Calculated properties

Compound  Symmetry  Case  Functional  Remark  Result
2H-S2Sn  P-3m1  (0001) plane strained biaxially by +1%  LDA  -  E_strain 1.935 meV per atom; average in-plane stress (σ_xx + σ_yy)/2 (tensile > 0) 1.452 GPa
Co2NiPt  P3m1  -2.4% [1-100] uniaxial strain, lateral dimensions fixed  MACE-MPA-0 (machine-learned potential)  -  E_strain 8.624 meV per atom; uniaxial stress (tension positive) -9.517 GPa
ordered In0.25Ga0.25Al0.5N  Pm  [001]–[010] shear strain: +4.5%  GGA-PBE  -  E_strain 6.982 meV per atom; shear stress component 4.088 GPa
S2V  -  sheet, ε_biax = +1.6% in plane  GGA-PBEsol  -  E_strain 4.755 meV per atom; mean normal membrane stress (tension positive) 1.714 N/m
ordered Zr0.5Ti0.5Se2  P2/m  (100) plane strained biaxially by -0.75%  PBE+D3(BJ)  -  E_strain 1.147 meV per atom; average in-plane stress (σ_xx + σ_yy)/2 (tensile > 0) -0.983 GPa
ordered Sn0.5Ge0.5  F222  (100) plane strained biaxially by -1.2%  GFN1-xTB (tight binding)  -  E_strain 3.841 meV per atom; average in-plane stress (σ_xx + σ_yy)/2 (tensile > 0) -2.621 GPa
Cu3NiPt2  Cm  biaxially strained by -3% in the (001) plane, cell otherwise fixed  GGA-PBEsol  doubtful  E_strain 40.20 meV per atom
ordered Hf0.5Zr0.5  P-6m2  (0001) plane strained biaxially by +1.5%  PET-OMat-S (machine-learned potential)  -  E_strain 5.930 meV per atom; average in-plane stress (σ_xx + σ_yy)/2 (tensile > 0) 2.718 GPa
As2In7P5  R3m  [0001] axis strained uniaxially by +1.2%  MACE-MPA-0 (machine-learned potential)  -  E_strain 1.122 meV per atom; uniaxial stress (tension positive) 1.088 GPa
Ta2NbN3  R32  +0.8% biaxial strain in the (10-10) plane  GGA-PBEsol  -  E_strain 3.192 meV per atom; average in-plane stress (σ_xx + σ_yy)/2 (tensile > 0) 6.130 GPa
AlMo6Pt  Pm-3  biaxially strained by +1.6% in the (110) plane, cell otherwise fixed  PET-OMat-S (machine-learned potential)  -  E_strain 11.37 meV per atom; average in-plane stress (σ_xx + σ_yy)/2 (tensile > 0) 7.152 GPa
ordered W0.5Mo0.5SSe  P-6m2  (0001) plane strained biaxially by -1.2%  rev-vdW-DF2  -  E_strain 4.690 meV per atom; average in-plane stress (σ_xx + σ_yy)/2 (tensile > 0) -3.138 GPa
Ag2S  Cmcm  (100) plane strained biaxially by -1.2%  GGA-PBE  -  E_strain 0.827 meV per atom; average in-plane stress (σ_xx + σ_yy)/2 (tensile > 0) -0.565 GPa
zinc-blende CSi  -  (111) plane strained biaxially by -2%  r²SCAN  -  E_strain 17.51 meV per atom; average in-plane stress (σ_xx + σ_yy)/2 (tensile > 0) -13.33 GPa
monoclinic Li2O3Zr  C2/c  (001) plane strained biaxially by -3%  GGA-PBE  -  E_strain 13.97 meV per atom; average in-plane stress (σ_xx + σ_yy)/2 (tensile > 0) -7.182 GPa
ordered In0.5Ga0.25Al0.25As  Pm  (100) plane strained biaxially by +1.5%  GGA-PBE  -  E_strain 4.176 meV per atom; average in-plane stress (σ_xx + σ_yy)/2 (tensile > 0) 1.748 GPa